Computed values

Compound, Case, Functional, Remark, Quadrupole coupling C_Q of ¹¹⁵In [MHz]
a-InZnO (In:Zn = 1:3), "In atom (bonded to 6 O at 2.10 to 2.52 Å), defect-free, quenched sample 5", r2SCAN with semicore states, "such values missed their lab check, which had only other elements; a learned potential made the glass", 121